Sc$_{4}$AsTe$_{4}$ in I4/m by r2SCAN meta-GGA → bulk modulus K 52 GPa
NiPt$_{3}$Ag$_{5}$ in Imm2 by EAM (force field) → bulk modulus K 147 GPa
PtBi$_{2}$ in Pnnm by SevenNet-l3i5 (machine-learned potential) → bulk modulus K 81 GPa
YSi in Cmcm by HSE06 hybrid DFT → bulk modulus K 91 GPa
Cu8Ge in I4/mmm by PET-OMat-S (machine-learned potential) → bulk modulus K 127 GPa
ordered Zr$_{0.5}$Ti$_{2.5}$GaC in Amm2 by SevenNet-l3i5 (machine-learned potential) → bulk modulus K 117 GPa
Ba$_{3}$Sr$_{3}$ZrO$_{8}$ in C2/m by DFT (PBEsol) → bulk modulus K 86 GPa
Pd$_{2}$Zn$_{3}$Al$_{2}$ in C2/m by PET-OMat-S (machine-learned potential) → bulk modulus K 116 GPa
ordered Hf$_{0.5}$Ti$_{1.5}$CN in R3m by MACE-MPA-0 (machine-learned potential) → bulk modulus K 275 GPa
YbHBr in P4/nmm by r2SCAN meta-GGA → bulk modulus K 23 GPa
SrPd$_{4}$In in F-43m by HSEsol → bulk modulus K 115 GPa
Al2B6P2Sb5As in Cm by PET-MAD-S 1.6 (machine-learned potential) → bulk modulus K 90 GPa
La4Hf2TiO12 in R-3 by MACE-MPA-0 (machine-learned potential) → bulk modulus K 154 GPa
ordered LaSe$_{0.75}$S$_{0.25}$ in Pm-3m by DFT (PBEsol) → bulk modulus K 80 GPa
RbO$_{4}$Br in Pnma by DFT (PBEsol) → bulk modulus K 14 GPa
FeNbGe2 in P4/nmm by PET-OMat-S (machine-learned potential) → bulk modulus K 131 GPa
BaRuPF in P4/nmm by PET-MAD-S 1.6 (machine-learned potential) → bulk modulus K 72 GPa
KMgSbBr$_{6}$ in P312 by PET-OMat-S (machine-learned potential) → bulk modulus K 12 GPa
Ca$_{3}$Au$_{6}$Si$_{5}$Ge in Fmm2 by PET-OMat-S (machine-learned potential) → bulk modulus K 86 GPa
TiRu$_{3}$P$_{2}$ in Pmc2$_{1}$ by DFT (PBEsol) → bulk modulus K 256 GPa
TaTiW$_{2}$Mo$_{2}$ in I4/mmm by EAM (force field) → bulk modulus K 233 GPa
Zr6Mn7 in R-3m by r2SCAN meta-GGA → bulk modulus K 168 GPa
In$_{5}$N$_{2}$P$_{3}$ in Cm by SevenNet-l3i5 (machine-learned potential) → bulk modulus K 72 GPa
La2Sc2Ge2N in I4/mmm by DFT (PBEsol) → bulk modulus K 85 GPa